Computed values

Task: estimate the r2SCAN meta-GGA result for AgAu5In4Sb4 in P-1 (+0.5% biaxial strain in the (100) plane).
Answer: longest In–neighbour distance in the first coordination sphere 2.913 Å and out-of-plane strain normal to (100) -0.494 %

Task: estimate the HSE06 hybrid DFT result for In5AlP6 in Pm, no. 6 (+1.5% biaxial strain in the (010) plane).
Answer: longest In–neighbour distance in the first coordination sphere 2.618 Å and out-of-plane strain normal to (010) -0.936 %

Task: estimate the r2SCAN meta-GGA result for Cu2CdIn2Se5 in Cm (+1.6% biaxial strain in the (001) plane).
Answer: longest In–neighbour distance in the first coordination sphere 2.657 Å and out-of-plane strain normal to (001) -2.042 %

Q: What does r2SCAN meta-GGA give for In2O3 in C2/m, no. 12 (-3% biaxial strain in the (001) plane)?
A: The longest In–neighbour distance in the first coordination sphere is 2.415 Å and the out-of-plane strain normal to (001) is 2.664 %.

Q: What does r2SCAN meta-GGA give for BaSrGa6AlIn in Imm2 (-1% biaxial strain in the (010) plane)?
A: The longest In–neighbour distance in the first coordination sphere is 2.788 Å and the out-of-plane strain normal to (010) is 1.029 %.

Task: estimate the r2SCAN meta-GGA result for In7N3Sb2As2 in P1 (at 2 GPa) (remark: doubtful: a label or description may not fit the structure that was computed).
Answer: longest In–neighbour distance in the first coordination sphere 2.750 Å

Task: estimate the r2SCAN meta-GGA result for In2GaP2As in Immm, no. 71 (at 20 GPa).
Answer: longest In–neighbour distance in the first coordination sphere 2.672 Å and volumetric change -15.16 %

Q: What does r2SCAN meta-GGA give for Ir2InB in Cmcm, no. 63 (+1% uniaxial strain along [010])?
A: The longest In–neighbour distance in the first coordination sphere is 2.961 Å and the mean strain normal to the load axis is -0.282 %.

Task: estimate the r2SCAN meta-GGA result for AuIn2 in Pnma.
Answer: longest In–neighbour distance in the first coordination sphere 3.611 Å

Q: What does DFT (PBEsol) give for YFeIn in C2/m, no. 12 (at 4 GPa)?
A: The longest In–neighbour distance in the first coordination sphere is 2.679 Å and the volumetric change is -4.200 %.

Q: What does r2SCAN meta-GGA give for Ni2In in Pnma, no. 62 (+1% uniaxial strain along [001])?
A: The longest In–neighbour distance in the first coordination sphere is 3.011 Å and the mean strain normal to the load axis is -0.338 %.

Q: What does r2SCAN meta-GGA give for Ni5In2 in Cccm, no. 66 (-3% biaxial strain in the (001) plane)?
A: The longest In–neighbour distance in the first coordination sphere is 2.779 Å and the out-of-plane strain normal to (001) is 3.649 %.

Task: estimate the DFT (PBEsol) result for InB3N3P in Amm2 (at 4 GPa).
Answer: longest In–neighbour distance in the first coordination sphere 2.193 Å and volumetric change -9.215 %

Task: estimate the HSE06+D3 result for InSeCl7 in P1, no. 1 (at 3 GPa).
Answer: longest In–neighbour distance in the first coordination sphere 2.378 Å and volumetric change -17.89 %

Q: What does r2SCAN meta-GGA give for Hf3InO in Cmcm, no. 63 (+1.5% biaxial strain in the (001) plane)?
A: The longest In–neighbour distance in the first coordination sphere is 3.313 Å and the out-of-plane strain normal to (001) is -1.513 %.

Task: estimate the r2SCAN meta-GGA result for InSb in Cmcm, no. 63 (-1% biaxial strain in the (100) plane).
Answer: longest In–neighbour distance in the first coordination sphere 3.891 Å and out-of-plane strain normal to (100) 0.394 %

Q: What does HSE06 hybrid DFT give for In3AlGaPAs4 in C2, no. 5 (-4.5% biaxial strain in the (100) plane)?
A: The longest In–neighbour distance in the first coordination sphere is 2.580 Å and the out-of-plane strain normal to (100) is 4.613 %.

Q: What does HSE06+D3 give for InGaO3 in Cmc21, no. 36?
A: The longest In–neighbour distance in the first coordination sphere is 2.260 Å.

Q: What does r2SCAN meta-GGA give for Au9In3Bi2Sb in R3, no. 146 (at 8 GPa) (remark: doubtful)?
A: The longest In–neighbour distance in the first coordination sphere is 3.405 Å.

Task: estimate the r2SCAN meta-GGA result for Ni2CuIn5 in Imm2, no. 44.
Answer: longest In–neighbour distance in the first coordination sphere 3.312 Å

Task: estimate the r2SCAN meta-GGA result for In7Pb5 in Pmm2 (+1.5% biaxial strain in the (001) plane).
Answer: longest In–neighbour distance in the first coordination sphere 3.727 Å and out-of-plane strain normal to (001) -2.051 %

Q: What does r2SCAN meta-GGA give for Cu4In4Se7S in Imm2, no. 44 (-2.4% uniaxial strain along [010])?
A: The longest In–neighbour distance in the first coordination sphere is 2.615 Å and the mean strain normal to the load axis is 0.776 %.

Q: What does r2SCAN meta-GGA give for In4SeS in Amm2?
A: The longest In–neighbour distance in the first coordination sphere is 3.184 Å.

Q: What does r2SCAN meta-GGA give for In2Au4BiSb in Amm2?
A: The longest In–neighbour distance in the first coordination sphere is 3.226 Å.